As2BaGa2 in #14
functional: r2SCAN+rVV10
elastic shear modulus: 28 GPa
Young's modulus of elasticity: 69 GPa

brannerite-type MnO6V2
functional: r2SCAN+U
volumetric mass density: 4.14 g/cm^3
decomposition energy (negative if stable): -17 meV per atom